First-principles data

We ran r²SCAN+rVV10 on the reaction OH(surface) + HF(g) → F(surface) + H2O(g) on Si(111) surface with every top-layer Si capped by one OH, after 0.9 OH per nm² are exchanged for F (A = 1.15 nm² per surface cell) (remark: this method missed its lab check on metals) and found that its mean reaction energy (from zero up to this coverage) is -0.32 eV.
We ran ωB97X-D3(BJ) on SiHFI$_{2}$ + HF → SiF$_{2}$I$_{2}$ + H$_{2}$ (gas-phase protonolysis) and found that its Si-H distance (reacting bond in the first reactant) is 1.47 Å, its Si-H Mayer bond order (reacting bond in the first reactant) is 0.94, its Hirshfeld charge on the Si in the first reactant is 0.33 e, its H-F distance (reacting bond in the second reactant) is 0.93 Å and its H-F Mayer bond order (reacting bond in the second reactant) is 0.97.
When Ag-substituted polar orthorhombic HfO$_{2}$ with Ag on 6.25% of cation sites and 4.69% of the O sites vacant to compensate it (at zero stress, single quasirandom Hf$_{30}$Ag$_{2}$O$_{61}$ supercell without domain walls, tensor axes: 1 long axis, 3 along P (P = 0 in fluorite)) is calculated with r2SCAN (remark: not checked against measurements; uncertain, as one strain is very soft), the piezoelectric constant d33 is -0.7 pm/V, the piezoelectric constant d31 is 0.4 pm/V, the piezoelectric constant d32 is -3.4 pm/V, the piezoelectric constant d15 is 2.7 pm/V and the piezoelectric constant d24 is 10.4 pm/V.
When a Zn atom (bonded to 4 O at 1.93 to 2.01 Å) (the lower in coupling of 2 such) in non-crystalline In-Zn oxide of metal composition In:Zn = 1:5 (defect-free, melt-quenched sample 4) is calculated with r²SCAN with semicore states (remark: such values missed their lab check; a learned potential made the glass), the quadrupole coupling C_Q of ⁶⁷Zn is -11.2 MHz.
We ran r²SCAN+rVV10//rev-vdW-DF2 on HCOOH* → COOH* + H* on Mo(110) already carrying 2.7 × 10¹⁴ N(CH$_{3}$)$_{2}$/cm² (lateral cell area: 1.12 nm²) (remark: the same calculation in rev-vdW-DF2 missed its lab check on clean surfaces' barriers) and found that its activation barrier from the adsorbed reactant is 0.30 eV, its reverse activation barrier from the separately adsorbed products is 1.04 eV and its energy of the transition state less that on the clean surface, both relative to the gas is 0.00 eV.
When an ordered monolayer of the alcohol C12H26O (R-OH → RO* + ½ H2, R = dodecyl) on clean Ta(110) (3.72 molecules/nm², 2 per cell) is calculated with r²SCAN+rVV10 on rev-vdW-DF2 geometries (remark: this kind of calculation missed its lab check; such changes were mostly too negative), the change in work function on coating is -2.26 eV.
When CH$_{3}$OH* → CH$_{2}$OH* + H* on Ir(111) already carrying 2.9 × 10¹⁴ CH$_{2}$CHCH$_{2}$/cm² (lateral cell area: 1.03 nm²) is calculated with r²SCAN+rVV10//rev-vdW-DF2 (remark: the same calculation in rev-vdW-DF2 missed its lab check on clean surfaces' barriers), the activation barrier from the adsorbed reactant is 0.75 eV, the reverse activation barrier from the separately adsorbed products is 1.07 eV and the energy of the transition state relative to the gas-phase reactant is 0.14 eV.
When a complex of hafnium-site magnesium and hafnium-site titanium in ordered Hf$_{0.5}$Zr$_{0.5}$O$_{2}$ (Pc, #7) (polar orthorhombic phase, Hf and Zr in alternate (001) planes, charge -1, spin 1/2, about C1 symmetry, nucleus: O with 2 Hf at 2.02 to 2.21 Å and 1 Zr at 2.16 Å, 2.64 Å from the atom with the most spin) is calculated with r²SCAN on HSE06 geometries (remark: this charge is never the stable one; in a test radical the isotropic part was over 25% off the all-electron value), the isotropic ¹⁷O hyperfine coupling a is -14.7 MHz and the axial ¹⁷O hyperfine coupling b (A∥ = a + 2b) is -13.1 MHz.
When aqueous-phase Si–H bond scission by H2O with NH$_{3}$ assistance in the Si model cluster Si(SiH$_{3}$)$_{2}$(OH)-H (3 extra explicit H2O, [etchant] = 1 M, associative alternative to the lowest pathway found) is calculated with ωB97M-V/C-PCM//B3LYP-D4 (remark: this method missed its lab check), the Gibbs energy barrier at 25 °C (largest rise from the reactants or any minimum reached first) is 76.5 kJ/mol.
We ran RPBE//r²SCAN+rVV10 on the reaction SiH3(NiPr2) → SiH3* + NiPr2* (dissociative adsorption) on bare Cu(111) (0.88 nm² cell) (remark: not checked against measurements) and found that its adsorption energy before reaction (negative if bound) is 1.05 eV, its reaction energy (from the separated reactants to the product) is 1.88 eV and its reaction energy (from the separated reactants to the product, at the best site found) is 1.67 eV.
When an In atom (bonded to 5 O; to 4 O without the defect; 2.64 Å from the defect) at interstitial H (charge +1; as a hydroxyl; nearest metals In at 2.6 Å, In at 2.7 Å, In at 3.1 Å, In at 3.3 Å and In at 3.4 Å) in glassy In$_{2}$O$_{3}$ is calculated with r2SCAN (remark: such values missed their lab check, which had only other elements; a learned potential made the glass; includes a lasting rearrangement of the glass), the quadrupole coupling C_Q of ¹¹⁵In is -263 MHz and the field-gradient asymmetry η is 0.57.
We ran rev-vdW-DF2 on Al(dmap)Cl2 adsorbed on Al/Cu-terminated θ-CuAl2(101) (dmap: 1-dimethylamino-2-propoxide) and found that its zero-point energy change on adsorption is 0.01 eV, its net Bader charge on the adsorbate is -0.47 e, its work function change on adsorption (one adsorbate per 1.88 nm²) is -0.79 eV and its highest harmonic wavenumber of the adsorbate is 3071 cm-1.
When a freestanding 0.92-nm-diameter nanowire oriented along the [001] direction of HfSi$_{2}$ (Cmcm, #63) (15 atoms/cell, cell formula Hf$_{5}$Si$_{10}$) is calculated with RPBE on rescaled r²SCAN geometries (remark: partly reconstructed from the ideal cut), the largest atomic magnetic moment is 0.27 μB, the lowest atomic magnetic moment (negative if opposed to the largest) is -0.01 μB and the net sum of the atomic magnetic moments (per 15-atom cell) is 0.43 μB.
When the etch step (*CH2)SiF(CH3)2 + HF(g) → *CH3 + SiF2(CH3)2(g) (HF breaking the last Si-C back bond) on α-cristobalite SiO2(101) with 4.9 single silanols per nm² (1.63 nm² cell) is calculated with transition-state theory on RPBE//r²SCAN+rVV10 (remark: r2SCAN+rVV10 missed its lab check on barriers), the log10 of the rate of crossing the barrier in s⁻¹ (from the gas at 1 Torr, per free site, 25 °C) is -21.9, the log10 of the rate of crossing the barrier in s⁻¹ (from the gas at 1 Torr, per free site, 250 °C) is -11.3 and the log10 of the rate of crossing the barrier in s⁻¹ (from the gas at 1 Torr, per free site, 600 °C) is -5.6.
We ran r²SCAN+rVV10 on the reaction Cu* + I* + 2 PMe3(g) → Cu vacancy + CuI(PMe3)2(g) at a top Cu atom (originally bonded to 3 I) on CuI(110) (1.52 nm² cell) (remark: not checked against measurements; includes a rearrangement of the surface; the vacancy's form may be peculiar to r2SCAN+rVV10) and found that its overall reaction energy per atom removed is 0.15 eV.
When a substrate-free film of 2 cation layers cut parallel to (001) from crystalline SnO$_{2}$ of the α-PbO$_{2}$ structure type (Pbcn) (4.7 x 5.7 x 5.2 Å reference cell for hkl, uncovered surfaces) is calculated with r²SCAN+rVV10 (remark: not checked against measurements; the film left that phase as it relaxed, and what it became depends on the search; the k-mesh can miss a band edge), the ionisation energy (mean of both faces) is 7.63 eV, the electron affinity (mean of both faces) is 6.16 eV and the calculated band gap (counting any surface states) is 1.5 eV.
When interstitial niobium diffusion in Mo$_{3}$Si (Pm$\bar{3}$n, #223) is calculated with RPBE on r²SCAN geometries (remark: not checked against measurements), the migration barrier (in all three dimensions) is 1.56 eV, the solution energy at the highest saddle (against bulk Nb) is 8.39 eV, the energy of the true interstitial above the lowest form, where it takes a host atom's site is 1.05 eV and the migration barrier as a true interstitial, never resting on a host atom's site is 0.95 eV.
We ran RPBE ΔSCF on r²SCAN+rVV10 geometries on a C atom (in C2H5O; bonded to 2 H, O and C) of reacted EtOH (split into C2H5O (on Ti) and H (on Ti)) on clean Ti(0001) (0.84 nm⁻² coverage) (remark: not checked against measurements; other products may be lower) and found that its core-level C 1s binding-energy shift (relative to C bonded to 2 H, O and C in gaseous EtOH, after adding the adsorbate-free surface's work function) is -1.36 eV.
We ran PBEsol on HSE06 geometries on a complex of nitrogen-site carbon and aluminum-site hafnium in wurtzite AlN (charge -1, spin 1/2, about Cs symmetry, nucleus: Hf with 1 C at 2.05 Å and 3 N at 2.06 to 2.14 Å, part of the defect and with the most spin) and found that its net spin on the atom (in its Voronoi cell) is 0.216 electrons.
We ran r²SCAN+rVV10 on the reaction NH2* + MeOH → OMe* + NH3 (surface group's replacement) on GaN(10$\bar{1}$0) passivated with one NH$_{2}$ group per top-layer Ga and one H atom per top-layer N (lateral cell size 0.99 nm²) (remark: not checked against measurements) and found that its activation barrier (from the adsorbed state) is 0.97 eV, its transition-state energy (relative to the separated reactants) is 0.29 eV and its reverse barrier (from the adsorbed products) is 1.00 eV.
We ran HSE06-D3(BJ)//r²SCAN+rVV10 on the ligand transfer F* + Al(C2H5)3 → C2H5* + AlF(C2H5)2, which hands C2H5 to a top Al atom (originally bonded to 6 F) on α-AlF3(01-12) at its sixfold site (1.92 nm² cell) (remark: not checked against measurements) and found that its energy of the most strongly bound state found (relative to the separated reactants) is -2.06 eV.
We ran TASK on Zn_Ga near the Al$_{2}$O$_{3}$/cation-terminated In$_{0.5}$Ga$_{0.5}$As(001) interface (3.4 Å below interface 1 on the In$_{0.5}$Ga$_{0.5}$As side, top Al$_{2}$O$_{3}$/cation-terminated In$_{0.5}$Ga$_{0.5}$As(001) interface) (remark: one site in one model; one charge is only metastable; the same calculation in HSE06 missed its lab check) and found that its transition level above valence band of In0.5Ga0.5As (+1/-1) is -0.33 eV.
We ran rev-vdW-DF2 on SiH$_{3}$Cl* dissociation to SiH$_{2}$Cl* and H* on the Co/Si-terminated CoSi(100) surface at a preadsorbed CO coverage of 3.4 nm⁻² (lateral cell area: 1.17 nm²) and found that its Si-H distance in the transition state (breaking bond) is 2.67 Å, its magnitude of the transition state's imaginary frequency (rigid slab) is 398 cm-1, its net Bader charge on the adsorbate in the transition state is -0.26 e and its zero-point correction to the forward barrier is -0.08 eV.
We ran collision-limit rate theory on ωB97M-V//ωB97X-D3(BJ) on Nb(NH$_{2}$)$_{3}$F$_{2}$ + NH$_{3}$ → Nb(NH$_{2}$)$_{4}$F + HF (gas-phase protonolysis) (remark: this method missed its lab check on rates; no saddle was found, and the real rate may be far lower) and found that its log10 of an upper bound on the rate constant in cm³ molecule⁻¹ s⁻¹ (100 °C, high-pressure limit) is -23.8, its log10 of an upper bound on the rate constant in cm³ molecule⁻¹ s⁻¹ (200 °C, high-pressure limit) is -20.8, its log10 of an upper bound on the rate constant in cm³ molecule⁻¹ s⁻¹ (300 °C, high-pressure limit) is -18.7 and its log10 of an upper bound on the rate constant in cm³ molecule⁻¹ s⁻¹ (400 °C, high-pressure limit) is -17.3.
We ran optB88-vdW//rev-vdW-DF2 on AlCl3(ad) → AlCl2(ad) + Cl(ad) on Al/Co-terminated CoAl(110) precovered with CO at 6.6 × 10¹⁴ cm⁻² (A = 0.91 nm²) (remark: the same calculation in rev-vdW-DF2 missed its lab check on clean surfaces' barriers; the saddle has no imaginary mode on a rigid slab; the layer rearranges into a higher form than its reference, and a lower one may exist) and found that its energy of the transition state relative to the gas-phase reactant is -0.26 eV and its energy of the transition state less that on the clean surface, both relative to the gas is 1.27 eV.
When sodium interstitial at the Te-core 30-degree Shockley partial in CdTe (F$\bar{4}$3m, #216) (b = 1/6⟨112⟩, ξ ∥ ⟨110⟩, slip plane (111), lowest-energy core configuration found, one defect every 18.5 Å along the line) is calculated with HSE06 on r²SCAN geometries (remark: the same calculation in r2SCAN missed its lab check in Si; includes the potential of a charged line, which depends on the cell), the binding energy to the dislocation (positive if they attract, charge +1) is 0.83 eV.
When an interstitial F atom just below the stepped (211) surface of rhodium (1.4 × 10¹⁴ F atoms/cm², most stable position down to a depth of 2.15 Å) is calculated with rev-vdW-DF2 (remark: a host atom moved far off its site), the largest displacement of a host atom is 1.46 Å and the strain energy of the host lattice is 1.93 eV.
We ran B3LYP-D4/C-PCM on the intermediate in aqueous H$_{2}$SO$_{5}$ oxidation of the Si-Si bond of SiH$_{2}$(OH)-SiH$_{3}$, a silicon cluster model (3 further explicit waters, etchant at 1 mol/L, its parts already together, multistep oxidation; at this point: adduct) and found that its Si-Si distance (bond to the leaving group) is 2.349 Å.
When aluminum interstitial at the C-core Lomer edge dislocation in SiC (F$\bar{4}$3m, #216) (Burgers vector 1/2⟨110⟩, line along ⟨110⟩, glide plane (001), core structure: 5/7 ring, one defect per 12.3 Å of line) is calculated with HSE06 on r²SCAN geometries (remark: not checked against measurements; the crystal between the cell's cores is strongly sheared), the most stable charge state (at the core, Fermi level at mid-gap) is 3 e, the most stable charge state (in the bulk, Fermi level at mid-gap) is 3 e and the transition level above the bulk valence band (+3/-1, at the core) is 1.37 eV.
We ran r2SCAN on Ru at the coherent interface of Rh(111) with Ru(0001) (one solute atom per 0.75 nm², matched at 1:1 surface cells, rotated by 0°, Ru strained by -0.6% and -0.6%) (remark: not checked against measurements; an idealized interface, with no sites tried inside the Ru; the host has moments that may be an artifact; the conductor would break within itself first) and found that its free-surface segregation energy from a substitutional site in bulk Rh (negative if bound) (solute on the Ru fracture surface) is 1.33 eV.
We ran transition-state theory with Eckart tunneling on r²SCAN-D4//ωB97X-D3(BJ) on the gas-phase ligand exchange Ta((CH3)3CN)(N(CH3)2)3 + Al(CH3)3 → Ta((CH3)3CN)(N(CH3)2)2(CH3) + Al(N(CH3)2)(CH3)2 (remark: not checked against measurements; overstated, as the saddle lies below the reactants; the pair may be trapped as a complex) and found that its log10 of the rate constant in cm³ molecule⁻¹ s⁻¹ (100 °C, high-pressure limit) is -15.6, its log10 of the rate constant in cm³ molecule⁻¹ s⁻¹ (200 °C, high-pressure limit) is -15.9, its log10 of the rate constant in cm³ molecule⁻¹ s⁻¹ (300 °C, high-pressure limit) is -16.1 and its log10 of the rate constant in cm³ molecule⁻¹ s⁻¹ (400 °C, high-pressure limit) is -16.1.
When phosphorus-site fluorine in ordered Ga$_{0.25}$Al$_{0.75}$P (P$\bar{4}$3m, #215) (atomically ordered alloy, growth limit most favourable to defect formation, fluorine and phosphorus chemical potentials of -5.02 and -1.05 eV, respectively, measured from the elements) is calculated with r²SCAN with HSE06 band edges (remark: not checked against measurements), the formation energy with Fermi level at valence band top (charge +2) is 0.70 eV, the formation energy with Fermi level at valence band top (charge +1) is 1.87 eV, the formation energy with Fermi level at valence band top (charge 0) is 2.85 eV, the formation energy with Fermi level at valence band top (charge -1) is 5.22 eV, the formation energy with Fermi level at valence band top (charge -2) is 7.52 eV and the formation energy with Fermi level in mid gap is 2.85 eV.